r2SCAN+rVV10 run on RbPbBr3 [#63] finished: computed Eg (direct) = 3.20 eV, computed SOC-corrected band gap = 2.34 eV
HSE run on TmBi2O4Br [#123] (remark: 4f levels left out) finished: computed Eg (direct) = 2.86 eV, computed SOC-corrected band gap = 2.18 eV, computed lowest direct bandgap including spin-orbit interaction = 2.69 eV